First-principles data

According to PBEsol, Ti3Mo3C4 [P3m1] has an E_f of -0.3 eV atom⁻¹.

According to r2SCAN, HfRuFeGe [F-43m] has an E_f of -0.4 eV atom⁻¹.

At the LDA level, C4H4Cl2HgN2 [C2/c] shows an E_f of -0.2 eV atom⁻¹.

At the LDA level, Sc2NiIn8 [P4/mmm] (remark: doubtful: it includes the strain energy of another functional's geometry) shows an E_f of -0.3 eV atom⁻¹.

According to PBEsol, Ta6PtAl2 [P-62m] has an E_f of -0.2 eV atom⁻¹.

According to SevenNet-0 (machine-learned potential), Ti2GeSiO8 [I-4] has an E_f of -2.5 eV atom⁻¹.

According to r2SCAN, Ca3TiN3 [Cmcm] (remark: doubtful: it includes the strain energy of another functional's geometry) has an E_f of -1.2 eV atom⁻¹.

According to r2SCAN, In3GaP2Sb2 [Cm] has an E_f of -0.3 eV atom⁻¹.

At the PET-OMat-S (machine-learned potential) level, Sn6Al2PN [C2/m] shows an E_f of 0.2 eV atom⁻¹.

At the r2SCAN level, In5N3As2 [R3m] shows an E_f of 0.0 eV atom⁻¹.

At the HSE06 level, MnFe5CoGe [Pm] (remark: doubtful: it includes the strain energy of another functional's geometry) shows an E_f of 0.1 eV atom⁻¹.

According to WC, Cs5AuCl4 [C2/m] (remark: doubtful: it includes the strain energy of another functional's geometry) has an E_f of -1.8 eV atom⁻¹.

At the LAK level, Sc2HfN3 [P-3m1] (remark: doubtful: it includes the strain energy of another functional's geometry) shows an E_f of -2.1 eV atom⁻¹.

At the PBEsol level, HfZr3TiO10 [R3m] shows an E_f of -3.4 eV atom⁻¹.

According to LDA, Hf2TaRu [P4/mmm] (remark: doubtful: it includes the strain energy of another functional's geometry) has an E_f of -0.3 eV atom⁻¹.

According to SevenNet-l3i5 (machine-learned potential), Mg4Ta2O9 [P3] has an E_f of -2.6 eV atom⁻¹.

At the SCAN+rVV10 level, In4Al3P5As2 [R3m] (remark: doubtful: it includes the strain energy of another functional's geometry) shows an E_f of -0.4 eV atom⁻¹.

At the OFR2 level, Pd3Ag2Pb [Cmmm] shows an E_f of -0.2 eV atom⁻¹.

At the RPA@PBEsol level, TaRu7 [Fm-3m] (remark: doubtful: it includes the strain energy of another functional's geometry) shows an E_f of 0.0 eV atom⁻¹.

At the PBEsol+SOC level, MgCs2SiTeSe3 [Cm] (remark: doubtful: it includes the strain energy of another functional's geometry) shows an E_f of -0.9 eV atom⁻¹.

At the r2SCAN level, HfSi5C3Ge3 [P3m1] shows an E_f of 0.2 eV atom⁻¹.

At the HSE06 level, WPd2Au [R-3m] shows an E_f of 0.0 eV atom⁻¹.

According to r2SCAN, CaCoIn [Pnma] (remark: doubtful: a missing or small moment may come from starting with too little spin, or none) has an E_f of 0.0 eV atom⁻¹.

At the LDA level, BaSrAg2PSb [Imm2] (remark: doubtful: it includes the strain energy of another functional's geometry) shows an E_f of -0.8 eV atom⁻¹.